Computed values

Formula  Case  Method  Remark  log10(rate on oxidised Co / rate on SiO$_{2}$) at 250 °C  log10(rate on oxidised Co / rate on SiO$_{2}$) at 400 °C
wurtzite CoO(0001) with 5.7 bridging OH per nm² (a model of cobalt's native oxide) versus amorphous SiO2 with 4.1 OH per nm²  initial uptake of MoOF4 with no inhibitor, precursor partial pressure 10 Pa  transition-state theory on optB88-vdW//r2SCAN+rVV10 (no better than guessing on published processes)  r2SCAN+rVV10 missed its lab check on sticking probabilities; first steps on ideal surfaces, not a film's selectivity; one patch of a glass that a learned potential made; the slab has a lower form; this approach missed its lab check on selectivity; this method nearly closes the oxide's gap; uptake on oxidised Co may be too high  0.1  0.8